First-principles data

When Cu1 F2 Mg1 O1 [P2/m, no. 10] is calculated with r2SCAN, the calculated minimum vertical gap between the valence and conduction bands is 0.76 eV. When Ca2 Cu1 O6 Te1 [P21/c, no. 14] is calculated with HSE06, the calculated minimum vertical gap between the valence and conduction bands is 3.15 eV and the calculated SOC-corrected band gap is 3.14 eV. When BiRuF7 [P1] is calculated with r²SCAN+rVV10, the calculated minimum vertical gap between the valence and conduction bands is 1.02 eV. When chalcopyrite CuAlS2 is calculated with HSE06, the calculated minimum vertical gap between the valence and conduction bands is 3.14 eV. In the lab, CuAlS2 (I-42d) shows a band gap of 3.6 eV (direct). When Cs2 F26 H1 K7 Ti4 [Cm, no. 8] is calculated with HSE06, the calculated minimum vertical gap between the valence and conduction bands is 4.91 eV. We ran r²SCAN+rVV10 on Bi1 C2 Cu1 O6 [P21/c, no. 14] and found that its calculated minimum vertical gap between the valence and conduction bands is 1.78 eV. We ran r2SCAN on Ag1 Al3 O5 [P-62m, no. 189] and found that its calculated minimum vertical gap between the valence and conduction bands is 2.68 eV. We ran HSE06 on BeGaAsTe [R3m] and found that its calculated minimum vertical gap between the valence and conduction bands is 1.69 eV, its calculated SOC-corrected band gap is 1.50 eV, its density ρ is 5.15 g/cm³ and its ΔE vs. competing phases is 14 meV per atom. When Mg3 Nb1 O5 [C2/m, no. 12] is calculated with r2SCAN, the calculated minimum vertical gap between the valence and conduction bands is 0.54 eV. When Pb3 Sn1 Sr1 Te6 Yb1 [P3m1, no. 156] is calculated with HSE06, the calculated minimum vertical gap between the valence and conduction bands is 1.21 eV. We ran HSE06 on wurtzite LiF and found that its calculated minimum vertical gap between the valence and conduction bands is 10.02 eV. Experimentally, LiF (NaCl structure, Fm-3m) has a band gap of 13.6 eV. We ran HSE06 on ZnBe5N4 [P3m1] and found that its calculated minimum vertical gap between the valence and conduction bands is 4.32 eV. When AlPO4 [Imma] is calculated with HSE06, the calculated minimum vertical gap between the valence and conduction bands is 7.19 eV. When In1 Mg1 Mo1 O4 [Imma, no. 74] is calculated with r²SCAN+U, the calculated minimum vertical gap between the valence and conduction bands is 1.66 eV. We ran HSE06 on Hf1 S4 Sr2 [I-42d, no. 122] and found that its calculated minimum vertical gap between the valence and conduction bands is 2.27 eV. When Cs4WS5 [P21/m] is calculated with HSE06, the calculated minimum vertical gap between the valence and conduction bands is 1.12 eV and the calculated SOC-corrected band gap is 1.11 eV. We ran r2SCAN on N3 Si2 Y1 [Amm2, no. 38] and found that its calculated minimum vertical gap between the valence and conduction bands is 1.78 eV. When Ba1 O3 Sr2 [P-3m1, no. 164] is calculated with HSE06, the calculated minimum vertical gap between the valence and conduction bands is 4.15 eV. When Cd4As2IF [I-42m] is calculated with HSE06, the calculated minimum vertical gap between the valence and conduction bands is 1.14 eV and the calculated SOC-corrected band gap is 0.86 eV. We ran r²SCAN+U on Mg1 O2 V1 [R-3m, no. 166] and found that its calculated minimum vertical gap between the valence and conduction bands is 2.68 eV. We ran HSE06 on Cs2BaTiS5 [P21] and found that its calculated minimum vertical gap between the valence and conduction bands is 1.30 eV and its calculated SOC-corrected band gap is 1.29 eV. When As5 F3 [P-3, no. 147] is calculated with HSE06, the calculated minimum vertical gap between the valence and conduction bands is 2.52 eV. When Mn2 O6 Ta1 [P42nm, no. 102] is calculated with HSE06, the calculated minimum vertical gap between the valence and conduction bands is 1.78 eV. When Ca2C3 [C2/m] is calculated with HSE06, the calculated minimum vertical gap between the valence and conduction bands is 2.00 eV. When Fr4SrCdPo4 [I222] is calculated with HSE06, the calculated minimum vertical gap between the valence and conduction bands is 1.99 eV. We ran r²SCAN+rVV10 on Ag1 Cu1 F6 S1 [P1, no. 1] and found that its calculated minimum vertical gap between the valence and conduction bands is 1.12 eV. When Ga2MoO5 [Pnnm] is calculated with r2SCAN, the calculated minimum vertical gap between the valence and conduction bands is 0.46 eV. We ran HSE06 on Ga7 Te10 [R32, no. 155] and found that its calculated minimum vertical gap between the valence and conduction bands is 1.62 eV and its calculated SOC-corrected band gap is 1.45 eV. When Cu1 O6 S2 Sr1 [P21/m, no. 11] is calculated with r2SCAN, the calculated minimum vertical gap between the valence and conduction bands is 0.36 eV. When B2 Be1 C2 [Pm, no. 6] is calculated with r²SCANh, the calculated minimum vertical gap between the valence and conduction bands is 3.16 eV, the density ρ is 2.30 g/cm³ and the ΔE vs. competing phases is 30 meV per atom. We ran r²SCAN+U on Cu2ZnNiO5 [Pna21] and found that its calculated minimum vertical gap between the valence and conduction bands is 0.87 eV. When NaMgIrH6 [F-43m] is calculated with HSE06, the calculated minimum vertical gap between the valence and conduction bands is 5.15 eV and the calculated SOC-corrected band gap is 4.61 eV.